Q: What does r²SCAN give for Ca2ZrTiO6 [Pmm2, no. 25] (same cell size and shape as Pb2ZrTiO6)?
A: The theoretical minimum vertical band gap is 3.357 eV.

Task: estimate the DFT-LDA result for Ag8S [F-43m, no. 216].
Answer: E_f 0.35 eV per atom

Q: What does PBE+D3(BJ) give for VMoSe3S [P3m1, no. 156] (at 3 gigapascals)?
A: The volumetric strain is -5.127 %.

Task: estimate the r²SCAN result for Li2CaCoF7 [Ima2, no. 46].
Answer: maximum local spin moment 3.240 μB

Task: estimate the GGA-PBE result for BaCu2O2 [I41/amd].
Answer: orientationally averaged effective hole mass (harmonic average) 0.962 m₀

Q: What does optB86b-vdW give for Ga3N2P [P3m1]?
A: The average DOS within approximately ±0.4 eV of the Fermi level is 0.053 states/eV per atom.

Q: What does GGA-PBE give for GaBP2 [P3m1] (+2% uniaxial strain along [0001], other dimensions held) (remark: without LO-TO splitting)?
A: The maximum zone-center phonon frequency (no LO-TO splitting) is 668 1/cm.

Task: estimate the PBE+D3 result for 1T-SnSe2 (+1.5% strain along the [11-20] axis, no transverse cell relaxation).
Answer: strain energy 1.820 meV atom⁻¹ and longitudinal stress in uniaxial tension (+) or compression (−) 1.419 GPa